When Ca2Pt2Al (space group Immm) (uniaxial strain ∥ [001]: -0.75%) is calculated with r2SCAN, the largest Al–ligand distance in the first coordination shell is 2.522 Å and the strain averaged over the two transverse directions is 0.163 %.
We ran rVV10 on VReSe4 (space group Cm) (at a pressure of 6 GPa) and found that its cell volume per atom is 19.1 A^3/atom.
We ran vdW-DF3-opt1 on SrPdCuZn (space group R3m) and found that its cell volume per atom is 20.6 A^3/atom.
When C6F15P (space group R-3) (at 3 GPa) is calculated with r2SCANh, the calculated electronic band gap is 5.95 eV.
When KLiInAs (space group R3m) is calculated with SCAN, the calculated direct band gap is 0.985 eV.
We ran MACE-MPA-0 (machine-learned potential) on Hf3Ti3CoSeS (space group P-6) and found that its softest optical mode frequency at q = 0 (negative if unstable) is 69.38 1/cm.
We ran PBEsol on Heusler TaCo2Al (-0.5% (001) biaxial strain) and found that its cell volume per atom is 12.8 A^3/atom.
We ran LDA on TeSe2 (space group C2) (remark: doubtful: it relaxed to a cell whose proportions differ from the given one's by over 8%) and found that its Voigt–Reuss–Hill shear modulus is 28.80 GPa, its Young's modulus (Voigt–Reuss–Hill average) is 73.17 GPa and its VRH Poisson's ratio is 0.270.
When Ba2SrY3Ag3Al3 (space group Imm2) is calculated with r2SCAN, the mass per unit volume is 5.066 g cm⁻³, the mean nearest-neighbour distance is 3.234 Å, the a is 5.474 Å, the lattice parameter b is 16.38 Å, the unit cell dimension c is 7.559 Å and the average distance from the Al site to its 14 nearest neighbors is 3.546 Å.
When Fe3CoMn2 (space group C2/m) (-0.8% (001) biaxial strain) is calculated with r2SCAN, the N(E) within ~0.2 eV of EF is 1.303 states/eV per atom, the spin polarisation near the Fermi level is -2.28 % and the largest local spin magnetic moment μ_spin is 2.597 μB.
When NiPd3Au2Sn8 (space group Pm) is calculated with r2SCAN, the cell volume per atom is 21.4 A^3/atom.
When BaCaPb (space group P4/nmm) is calculated with PET-OMat-S (machine-learned potential), the elastic constant C44 is 11.64 GPa, the VRH Poisson's ratio is 0.258, the polycrystalline P-wave velocity is 2.840 km s⁻¹, the polycrystalline shear wave velocity is 1.623 km s⁻¹ and the Debye temperature from elastic constants is 156.1 K.